First-principles data

crystal  case  theory  remark  Hf 4f BE shift vs. HfF$_{4}$(g) (solid from E$_{F}$, gas from E$_{vac}$) [eV]
metal-insulator-metal stack (monoclinic HfO$_{2}$(010), Mo(110) electrodes, O excess of 5.6 atoms/nm²)  Hf atom (bonded to 1 H at 1.98 Å and 6 O at 2.06 to 2.29 Å; bonded to the added H; 2.7 Å into the monoclinic HfO2(010) from the electrode's outer plane) at interstitial H (1.6 Å into the monoclinic HfO2(010) from the electrode's outer plane) in a stack  r2SCAN ΔSCF  atoms' shifts narrowly missed their lab check; one small model of the interface; the oxide's binding energies are probably too high  -9.09
sandwich of non-crystalline HfO$_{2}$ between tungsten (110) slabs enriched in oxygen by 6.2 atoms per nm²  Hf atom (bonded to 6 O at 2.03 to 2.37 Å and 1 H at 2.17 Å; bonded to the added H; 3.0 Å into the amorphous HfO2 from the electrode's outer plane) at H on O's site (1.3 Å outside the electrode's outer plane) in a stack  r2SCAN ΔSCF  atoms' shifts narrowly missed their lab check; one small model of the interface; the stack has a lower, rebuilt form; a final state screened by an electron from the metal, up to 1 eV under the poorly screened one; the oxide's binding energies are probably too high  -8.98